| Compound | Case | Functional | Remark | Adsorption energy (negative if bound) [eV] |
|---|---|---|---|---|
| Mo(CO)₆(ads) on dehydrated amorphous SiO₂, 1.4 free OH per 100 Å², strained Si exposed | undissociated, 0.69 molecules/nm² | RPA+rSE@PBEsol//r²SCAN+rVV10 | not checked against measurements; one small patch, and a learned potential made the glass; the surface is metastable, as it has a lower form | -0.61 |